Calculated properties

Formula, Symmetry, Case, Method, Remark, Isotropic ¹⁷O hyperfine coupling a [MHz], Axial ¹⁷O hyperfine coupling b (A∥ = a + 2b) [MHz]
theta-aluminium oxide, "C2/m, No. 12", "Mg–N complex (Mg(Al)–N(O)), charge +1, spin 1/2, on the O site with 3 Al at a mean 1.83 Å and the Al site with 6 O at a mean 1.93 Å, about C1 symmetry, nucleus: O with 3 Al at 1.78 to 2.02 Å and 1 Mg at 2.02 Å, 3.08 Å from the atom with the most spin", r²SCAN on HSE06 geometries, in a test radical the isotropic part was over 25% off the all-electron value, -3.50, -2.31